MnPd3O6 (Cmmm) by MACE-MPA-0 (machine-learned potential) -> elastic Debye temperature 419.3 K
Si$_4$GeC$_3$ (P-43m), (001) in-plane biaxial strain of +0.8% by PBEsol+D3(BJ)+SOC -> density of states within about 0.2 eV of the Fermi level 0.131 states/eV per atom
Li$_2$GaF$_5$ (P4/mmm) by DFT-r2SCAN -> calculated band gap 6.04 eV
LuInW$_2$O$_8$ (P-3m1) by DFT-r2SCAN -> volume 18.9 Å³/atom
TaRu$_5$Si$_4$ (P4/mmm) by DFT-r2SCAN (remark: without LO-TO splitting) -> highest zone-center phonon 457 cm-1
CaAl$_2$Bi$_2$ (R-3m) by SevenNet-0 (machine-learned potential) -> volume 31.5 Å³/atom
RuPdZnGa (Pmmm) by DFT-PBEsol (remark: without LO-TO splitting) -> highest zone-center phonon 259 cm-1
ZrTe (P-6m2) by rev-vdW-DF2 -> lowest optical phonon at the zone centre (negative if imaginary) 202.7 cm⁻¹
GaSbTe$_3$ (P2$_1$/m) by MACE-MPA-0 (machine-learned potential) (remark: without LO-TO splitting) -> highest zone-center phonon 177 cm-1
barium metatantalate (P-31m), (11-20) in-plane biaxial strain of -1.5% by HISS -> calculated smallest direct gap 6.966 eV [lab value: unstrained BaTa2O6 (tetragonal, P4/mbm): band gap = 3.8 eV]
Ti$_2$RhPtPb$_2$ (P-6m2), using the Ti$_2$RhPtAl$_2$ cell parameters by DFT-HSE06 -> calculated band gap 0.00 eV
Rb$_3$Cr$_3$Te$_5$S (Cm) by DFT-HSE06 -> volume 29.5 Å³/atom
Zr$_2$RuSi$_2$ (P4/mbm) by PET-OMat-S (machine-learned potential) -> volume 16.8 Å³/atom
NaCl-type indium phosphide, uniaxial [111] strain of -2.25%, laterally clamped by DFT-r2SCAN -> lowest optical phonon at the zone centre (negative if imaginary) 169.6 cm⁻¹
AgGaSe$_2$O$_8$ (C2/m), using the AgAlSe$_2$O$_8$ cell parameters by BLYP -> calculated smallest direct gap 1.575 eV
CaFe2O4-type strontium indate, (001) in-plane biaxial strain of +1.6% by DFT-r2SCAN (remark: without LO-TO splitting) -> highest zone-center phonon 605 cm-1
TaReS3Te (P3m1) by r²SCAN+D3(BJ) -> density 8.316 g/cm³, mean distance to the nearest neighbour 2.476 Å, lattice constant a 3.316 Å, lattice constant c 12.39 Å, mean distance from the Re site to its 6 nearest neighbours 2.548 Å
Ti$_4$Ru$_3$Ag (Pmmm) by DFT-r2SCAN -> electron-phonon coupling constant λ 0.386, electrons' mean free path at 300 K 6.458 nm
CdAlSbSe (R3m), (0001) in-plane biaxial strain of -3% by DFT-PBEsol -> calculated band gap 0.27 eV
VMo$_2$AlN$_4$ (P3m1) by AM05 (remark: doubtful: it includes the strain energy of another functional's geometry) -> formation energy -0.84 eV/atom
B$_5$P$_2$AsBi$_2$ (C2), external pressure of 10 GPa by r²SCAN+D3(BJ) -> mean electronic relative permittivity 11.57, long-wavelength refractive index (mean over directions) 3.402
V$_2$Co$_3$Ni (Cmmm), external pressure of 5 GPa by DFT-PBEsol -> volume 10.6 Å³/atom
Zr$_2$MoB$_6$ (P6/mmm) by DFT-PBEsol (remark: without LO-TO splitting) -> highest zone-center phonon 870 cm-1
ordered Cd$_{0.5}$Zn$_{0.5}$Te (Pmm2), (001) in-plane biaxial strain of +2% by DFT-HSE06 -> volume 32.6 Å³/atom